Compound	System	Functional	Remark	E_f(V_Si) [eV]
Si self-diffusion along the Σ5 (310)[001] symmetric tilt grain boundary in diamond-cubic Si	charge 0	r2SCAN meta-GGA	not checked against measurements; not relaxed in its magnetic state	2.36